DFT results

| Formula | System | Method | Remark | Result |
|---|---|---|---|---|
| transition state in the aqueous oxidation of the Ge-Ge bond of GeH(GeH3)2-GeH3 (a cluster model of germanium) by peracetic acid | 3 further explicit waters, etchant at 1 mol/L, one-step oxidation; at this point: 2 Ge-O bonds form, Ge-Ge breaks, O-O breaks and H transfer | B3LYP-D4/C-PCM | - | Ge-Ge distance (bond to the leaving group) 2.582 Å; magnitude of the imaginary frequency 522 cm-1; Ge-O distance (forming bond) 2.421 Å; angle between the forming bond and the bond to the leaving group 58 degrees |
| transition state in the aqueous cleavage of the Ge-Ge bond of GeH(GeH3)(OH)-GeH3 (a cluster model of germanium) by HF2⁻ with NH4⁺ | 3 further explicit waters, etchant at 1 mol/L, its parts already together, direct path with no adduct; at this point: Ge-F forms, Ge-Ge breaks and H transfer | B3LYP-D4/C-PCM | - | Ge-Ge distance (bond to the leaving group) 2.918 Å; magnitude of the imaginary frequency 78 cm-1; Ge-F distance (forming bond) 1.951 Å; angle between the forming bond and the bond to the leaving group 170 degrees |
| the transition state in the aqueous oxidation of the Ge-Ge bond of GeH2(GeH3)-GeH3 (a cluster model of germanium) by HO2⁻ | 6 further explicit waters, etchant at 1 mol/L, one-step oxidation; at this point: 2 Ge-O bonds form, Ge-Ge breaks and O-O breaks | B3LYP-D4/C-PCM | - | Ge-Ge distance (bond to the leaving group) 2.589 Å; magnitude of the imaginary frequency 543 cm-1; Ge-O distance (forming bond) 2.509 Å; angle between the forming bond and the bond to the leaving group 48 degrees |
| second intermediate in the aqueous cleavage of the Ge-Ge bond of Ge(OH)3-GeH3 (a cluster model of germanium) by water (helped by H3PO4) | 3 further explicit waters, etchant at 1 mol/L, associative path; at this point: adduct | B3LYP-D4/C-PCM | - | Ge-Ge distance (bond to the leaving group) 2.464 Å |
| first transition state in the aqueous oxidation of the Ge-Ge bond of GeH(GeH3)(OH)-GeH3 (a cluster model of germanium) by peracetic acid with HF | 3 further explicit waters, etchant at 1 mol/L, its parts already together, multistep oxidation; at this point: Ge-O forms and H transfer | B3LYP-D4/C-PCM | the vibrations don't confirm a saddle | Ge-Ge distance (bond to the leaving group) 2.440 Å; magnitude of the imaginary frequency 22 cm-1; Ge-O distance (forming bond) 3.245 Å; angle between the forming bond and the bond to the leaving group 69 degrees |